Simulation summary

formula & system & theory & remark & result \\
\hline
perovskite BaZrO3 with 1 Zr replaced by Nb and 1 O by N in a supercell of 8 formula units & lowest-energy configuration found, zero stress, space group P4, pseudocubic axes a ≤ b ≤ c, single-domain response at 0 K and constant strain & GGA-PBEsol & not checked against measurements & dielectric constant along b between fields of ±1 MV/cm 67.6; induced polarisation along the b axis at 1 MV/cm 5.89 μC/cm2; energy storage density at 1 MV/cm along b 2.92 J/cm³ \\
perovskite BaTiO3:Mg,W (1 Mg_Ti + 1 W_Ti per 8 f.u.) & lowest-energy configuration found, relaxed at zero stress, space group Cm, pseudocubic axes a ≤ b ≤ c, single domain, clamped, 0 K & GGA-PBEsol & the same calculation in r2SCAN+rVV10 missed its lab check; seems to include a switch that may be irreversible; the cell is polar, so this may be a frozen ferroelectric's response & dielectric constant along b between fields of ±1 MV/cm 128; induced polarization along b at 1 MV/cm (stiffer sense) 5.72 μC/cm2; stored energy density ∫E dP from 0 to 1 MV/cm along b, on the stiffer side of the P–E curve 2.54 J/cm³; change in polarization on applying 1 MV/cm along the softer of the ±b directions 16.70 μC/cm2; energy stored per unit volume in a 1 MV/cm field along the softer of the ±b directions 6.03 J/cm³ \\
perovskite SrHfO3 with Sr partly replaced by 1 Bi and 1 K in 8 formula units & lowest-energy configuration found, zero stress, space group Pm, pseudocubic axes a ≤ b ≤ c, single-domain response at 0 K and constant strain & r2SCAN+rVV10 with PBEsol's Born charges and ε∞ & not checked against measurements; the cell is polar, so this may be a frozen ferroelectric's response & large-signal ε_r (E ∥ a, ±1 MV/cm) 36.0; field-induced polarization along a at 1 MV/cm 3.10 μC/cm2; volumetric energy density on charging to 1 MV cm⁻¹ along a 1.58 J/cm³ \\
rock-salt MgO supercell with 2 of its 16 Mg atoms replaced by Zn & one quasi-random cell, stress-free, space group Fmmm, pseudocubic axes a ≤ b ≤ c, single domain at 0 K and fixed strain & DFT-LDA & not checked against measurements; r2SCAN+rVV10 misses the rise in permittivity seen in real (Be,Mg)O films & relative permittivity ε_r in the c direction from the D–E chord between ±1 MV/cm 10.6; ΔP_c at 1 MV/cm 0.85 μC/cm2; dielectric energy density at an applied field of 1 MV/cm in the c direction 0.42 J/cm³ \\
CaTiO3 perovskite with 2 Na on Ca sites and 1 oxygen vacancy per 8 f.u. & lowest-energy configuration found, zero stress, space group P1, pseudocubic axes a ≤ b ≤ c, single-domain response at 0 K and constant strain & r2SCAN+rVV10 with PBEsol's Born charges and ε∞ & this method missed its lab check; the perovskite cell's tilts and polarity may come from its cation order; seems to include a switch that may be irreversible; the cell is polar, so this may be a frozen ferroelectric's response; r2SCAN+rVV10 overestimates undoped CaTiO3's permittivity & relative permittivity ε_r in the c direction from the D–E chord between ±1 MV/cm 154; dielectric polarization induced by a c-axis bias of 1 MV/cm of the stiffer polarity 9.86 μC/cm2; electrostatic energy density stored under a c-axis field of 1 MV/cm in the stiffer sense 3.88 J/cm³ \\
perovskite SrTiO3 with 3 Sr replaced by Nd and 3 Ti by Al in a supercell of 8 formula units & single stress-free SQS, space group P1, pseudocubic axes a ≤ b ≤ c, single-domain response at 0 K and constant strain & GGA-PBEsol & the same calculation in r2SCAN+rVV10 missed its lab check; the cell is polar, so this may be a frozen ferroelectric's response; omits the quantum motion that keeps real SrTiO3 non-polar & dielectric constant along b between fields of ±1 MV/cm 110; induced polarization along b at 1 MV/cm (stiffer sense) 8.53 μC/cm2; stored energy density ∫E dP from 0 to 1 MV/cm along b, on the stiffer side of the P–E curve 3.70 J/cm³; change in polarization on applying 1 MV/cm along the softer of the ±b directions 10.70 μC/cm2; energy stored per unit volume in a 1 MV/cm field along the softer of the ±b directions 4.63 J/cm³ \\